formula & case & functional & remark & ¹⁷O NMR quadrupolar coupling parameter C_Q [MHz] \\
\hline
InGaZnO$_4$ in the amorphous phase & O atom (bonded to 2 In, 1 Ga and 1 Zn; 3.33 Å from the defect) at interstitial H (charge -1; as H on metal; nearest metals Ga at 1.7 Å, Zn at 1.7 Å, Zn at 2.8 Å, Ga at 3.1 Å and Zn at 3.2 Å) & LAK on r²SCAN geometries & such values missed their lab check; a learned potential made the glass; usually not the lowest form at this charge & 2.20 \\